First-principles data

Rb<sub>2</sub>CdI<sub>2</sub>Cl<sub>2</sub> [I4/mmm, no. 139] by PBE+D3(BJ) (remark: doubtful: the cell and its end members may not have kept one structure) => formation energy referenced to the I4/mmm phases of Rb<sub>2</sub>CdCl<sub>4</sub> and Rb<sub>2</sub>CdI<sub>4</sub> -40.71 meV atom⁻¹